At the r2SCAN+rVV10 level, lone Cr atom on a substrate-free pristine 1T-HfS2 single layer (remark: this method missed its lab check; may not be converged) shows a transition-state energy for penetration relative to the free atom of 1.00 eV and an energy change on moving one Cr atom from the bulk to the transition state for crossing the sheet of 4.75 eV.
At the rev-vdW-DF2 level, the loss of one H atom from adsorbed CH3CH2CH3 to the Ir(111) surface, leaving CH3CH2CH2* and H* shows a length of the breaking C-H bond in the transition state of 1.54 Å, a magnitude of the imaginary frequency at the transition state in the rigid-slab approximation of 860 cm^-1, a q_ads(TS), net Bader charge of 0.09 e and a ZPE correction to Ea,fwd of -0.12 eV.
At the HSE06 on r2SCAN geometries level, a Ga atom (bonded to 4 O at 1.84 to 1.89 Å) in amorphous In-Ga-Zn oxide (In:Ga:Zn = 1:2:1) (defect-free, quenched sample 3) (remark: such values missed their lab check; a learned potential made the glass) shows a ⁷¹Ga quadrupolar coupling constant C_Q of -9.8 MHz.
At the a mean-field microkinetic model on r2SCAN+rVV10//rev-vdW-DF2 (worse than guessing on published processes) level, the thermal ALD recipe for Al3Ti on aluminum-terminated Al3Ti(110) with Ti(N(CH3)2)4 dosed before Al(C2H5)3 (doses: 10 Pa for 2 s then 100 Pa for 10 s, with 5 s purges) (remark: this model missed its lab check; the model has no sink for the precursor's carbon, so any that stays limits growth; saturation is unsure, as dense layers rebuild the surface; the cycles deposit an excess of the co-reactant's metal, with solid C favoured; the co-reactant alone keeps depositing its own metal) shows a net Al loading per cycle at T = 400 °C of 4.8 atoms/nm² and a net Ti loading per cycle at T = 400 °C of 0.00 atoms/nm².
According to ωB97M-V//r2SCAN+rVV10, tetrakis(tert-butoxo)hafnium adsorbed on a full inhibitor layer of butylphosphonic acid (bound by BuPO3H2 + OH* → PC4H10O3* + H2O; 3.3 per nm²), less one molecule per cell, on a-HfO2 slab with 6.7 surface OH per nm² (1.19 nm² surface unit cell) (remark: not checked against measurements; crowded by its periodic images; one patch of a glass that a learned potential made) has an E_ads of the molecule (negative = bound) of -1.49 eV.
According to r2SCAN+rVV10//rev-vdW-DF2, Ni(PF3) adsorbed on Ni-terminated δ-Ni2Si(100) (axes b < a < c) (remark: the same calculation in rev-vdW-DF2 missed its lab check) has a formation energy relative to Ni(s), HF(g), PH3(g) and H2(g) of -3.18 eV.
According to optB88-vdW//rev-vdW-DF2, the reaction Mo((CH3)3CN)2(N(CH3)2)(NH2)* + H* → Mo((CH3)3CN)2(NH2)* + HN(CH3)2* on Mo/N-terminated β-Mo2N(001) (remark: the same calculation in rev-vdW-DF2 missed its lab check; the program warned about an electronic state; the saddle is only one stage's, and another may be higher; DFT didn't follow the whole path) has a barrier height from the separately adsorbed reactants of 1.62 eV.
At the ωB97M-V//ωB97X-D3(BJ) level, the gas-phase dissociative ionization e⁻ + Zr(NHMe)4 → Zr(NHMe)3 + NHMe⁺ (rearranged) + 2 e⁻ (remark: not checked against measurements) shows a thermochemical threshold at 0 K of 9.89 eV.
At the transition-state theory on HSE06-D3(BJ)//r2SCAN+rVV10 level, the reaction [C2H5O]* + MoO2Cl2 → Cl* + [C2H5O]MoO2Cl at a full inhibitor layer of ethanol (bound by EtOH + OH* → C2H5O* + H2O; 4.5 per nm²) on hydroxylated monoclinic ZrO2(-111), with 4.5 bridging OH per nm² (1.33 nm² cell, gas at 10 Pa) (remark: not checked against measurements; no saddle was found; the products lie above the transition state; with estimated vibrations) shows a log10 of the reaction probability at 400 °C of 0.0.
According to LAK on r2SCAN geometries, a Zn atom (neighbours O at 1.92, 1.97 and 1.98 Å; nearest metal Zn at 2.87 Å; 1.93 Å from the defect) at an O vacancy (charge +1; the missing O was bonded to 1 In and 2 Zn; nearest metals Zn at 1.9 Å, Zn at 1.9 Å, In at 2.3 Å, Zn at 2.8 Å and Zn at 3.1 Å) in non-crystalline In–Ga–Zn oxide with [In]:[Ga]:[Zn] = 5:1:6 (remark: not checked against measurements; a learned potential made the glass; it may ionize in a larger cell; the isotropic part lacks core polarization; this form is never the stable one in HSE06) has a ⁶⁷Zn Fermi contact coupling constant of 157 MHz, a zinc-67 principal hyperfine parameter A of smallest magnitude of 147 MHz, an intermediate-magnitude principal value of the ⁶⁷Zn hyperfine tensor of 150 MHz and a largest-magnitude principal value of the ⁶⁷Zn hyperfine tensor of 173 MHz.
According to HSE06 (partly with r2SCAN force constants) + T-matrix and Boltzmann transport, Zn on In's site in bixbyite In2O3 [Ia-3] (C2-symmetric In site, charge -1, no free-carrier scattering, 1e20 defects/cm³) (remark: the same calculation in r2SCAN missed its lab check on dopants that give free carriers; the defect's scattering is probably a little low) has an average rate of phonon scattering by defects at 0.5 THz of 0.015 ns⁻¹, an average rate of phonon scattering by defects at 1 THz of 0.23 ns⁻¹, an average rate of phonon scattering by defects at 1.5 THz of 1.1 ns⁻¹, an average rate of phonon scattering by defects at 2 THz of 3.2 ns⁻¹, an average rate of phonon scattering by defects at 3 THz of 11 ns⁻¹ and an average rate of phonon scattering by defects at 4 THz of 23 ns⁻¹.
At the vdW-DF2 level, SF6 on clean Pt(111) (intact molecule, surface coverage 0.94 nm^-2) (remark: the same calculation in r2SCAN+rVV10 missed its lab check) shows a binding energy to the surface (negative if bound) of -0.25 eV.